{"formula": "hydroxylated α-quartz SiO2(0001) (9.7 geminal silanols/nm²)", "case": "etch step (*O)SiCl3 + HCl(g) + H2O(g) → *OH + H2O(g) + SiCl4(g) (HCl breaking the last Si-O back bond, with H2O as the proton's relay; once the site has reacted with 1 HCl), simulation cell of 1.44 nm²", "xc": "r²SCAN+rVV10", "remark": "not checked against measurements; a proton is already shared or passed in the adsorbed state", "co-adsorption energy of both molecules before reaction (negative if bound) [eV]": -1.18}
{"formula": "(111)-oriented germanium in which every top surface atom carries one H atom", "case": "etch step (*Ge)SiH2F + HF(g) + H2O(g) → *GeH + H2O(g) + SiH2F2(g) (HF breaking the last Si-Ge back bond, with H2O as the proton's relay), simulation cell of 1.25 nm²", "xc": "RPBE//r²SCAN+rVV10", "remark": "not checked against measurements", "co-adsorption energy of both molecules before reaction (negative if bound) [eV]": -0.20, "reaction energy (from the separated reactants to the separated products) [eV]": -1.22, "reaction energy (from the separated reactants to the adsorbed products, before desorption) [eV]": -1.03, "desorption energy of both gaseous products [eV]": -0.19}
{"formula": "NH2/NH-terminated a-Si3N4 (4.3 NH2 nm⁻², 4.3 NH nm⁻²)", "case": "etch step (*N)2(*NH)Si(NH2) + HF(g) + H2O(g) → (*N)2SiF(NH2)···*NH2 + H2O(g) (HF adding across the Si-N back bond (to *NH), with H2O as the proton's relay), the Si atom with initial neighbours N 1.71 Å, N 1.71 Å, N 1.81 Å, N 1.85 Å, 1.16 nm² slab cell", "xc": "HSE06-D3(BJ)//r²SCAN+rVV10", "remark": "not checked against measurements; one patch of a glass that a learned potential made; one site of one small amorphous model; the surface is metastable, as it has a lower form", "co-adsorption energy of both molecules before reaction (negative if bound) [eV]": -1.69}